DFT results

Compound	Symmetry	Case	Functional	Remark	Result
B2 RhAl	Pm-3m	-	PBE	-	density of electronic states g(E) within roughly 0.2 eV on either side of the Fermi level 0.286 states/eV per atom; average electron speed at the Fermi level 5.495 10⁵ m/s
B2 WMo	-	-	LDA (VWN)	-	density of electronic states g(E) within roughly 0.2 eV on either side of the Fermi level 0.529 states/eV per atom
Fe2Ni	Fd-3m	-	PBE	-	density of electronic states g(E) within roughly 0.2 eV on either side of the Fermi level 0.832 states/eV per atom; max. atomic spin moment ms 2.127 Bohr magnetons
WTa3Si2Ge2	Pm	-	rSCAN	-	density of electronic states g(E) within roughly 0.2 eV on either side of the Fermi level 0.413 states/eV per atom
SrCaTa2O6	I-42m	+1.5% biaxial strain in the (110) plane	LDA	-	density of electronic states g(E) within roughly 0.2 eV on either side of the Fermi level 0.260 states/eV per atom
Li2CuN	P3m1	uniaxial strain ε = +4.5% along [11-20]	PBEsol	-	density of electronic states g(E) within roughly 0.2 eV on either side of the Fermi level 0.095 states/eV per atom; elastic strain energy 5.502 meV per atom; uniaxial stress σ (positive in tension) 3.926 GPa
V6OsGe	Pm-3	+3% strain along the [110] axis, no transverse cell relaxation	revPBE	-	density of electronic states g(E) within roughly 0.2 eV on either side of the Fermi level 0.891 states/eV per atom
W2MoN3	Amm2	-	WC	-	density of electronic states g(E) within roughly 0.2 eV on either side of the Fermi level 0.520 states/eV per atom
Ta3NbP4	Pmm2	-	SCAN	-	density of electronic states g(E) within roughly 0.2 eV on either side of the Fermi level 0.164 states/eV per atom
HgSb3	I4/mmm	at the lattice parameters of HgBi3	PBE	doubtful	density of electronic states g(E) within roughly 0.2 eV on either side of the Fermi level 0.588 states/eV per atom
Pb2HfSnTe6	P-3m1	P = 3 GPa	optB86b-vdW	-	density of electronic states g(E) within roughly 0.2 eV on either side of the Fermi level 0.577 states/eV per atom
NbMo2	I4/mmm	-	revTPSS	-	density of electronic states g(E) within roughly 0.2 eV on either side of the Fermi level 0.469 states/eV per atom; average electron speed at the Fermi level 7.790 10⁵ m/s
Ni3Cu3Sn2	Pmm2	uniaxial strain ε = +3.6% along [001]	PBEsol	-	density of electronic states g(E) within roughly 0.2 eV on either side of the Fermi level 0.580 states/eV per atom
GdV2Ge2	I4/mmm	at the lattice parameters of GdMn2Ge2	r2SCAN	-	density of electronic states g(E) within roughly 0.2 eV on either side of the Fermi level 0.508 states/eV per atom; spin polarisation of the electronic states near the Fermi level 17.77 %; max. atomic spin moment ms 6.856 Bohr magnetons
L12 NbRu3	Pm-3m	-	PBE	-	density of electronic states g(E) within roughly 0.2 eV on either side of the Fermi level 1.146 states/eV per atom; average electron speed at the Fermi level 4.772 10⁵ m/s
Sc2CN	R-3m	-	RPBE	-	density of electronic states g(E) within roughly 0.2 eV on either side of the Fermi level 0.512 states/eV per atom; average electron speed at the Fermi level 4.061 10⁵ m/s